| Crystal | Space group | System | Method | Result |
|---|---|---|---|---|
| PbZn₇O₈ | P3m1 | (0001) biaxial strain, ε = +1.5% | DFT (r2SCAN) | calculated smallest direct gap 2.406 eV |
| AuAlSiSe4 | I-4 | - | hybrid DFT (HSE06) | calculated smallest direct gap 2.558 eV; hole mass (harmonic mean over directions) 0.934 m_e |
| Cd3Zn2Se3Te2 | Cm | -2.25% uniaxial strain along [100] | DFT (r2SCAN) | calculated smallest direct gap 0.948 eV |
| XeC₂O₄F₂ | C2/m | 1.5 GPa | HSE06+D3(BJ) | calculated smallest direct gap 4.767 eV |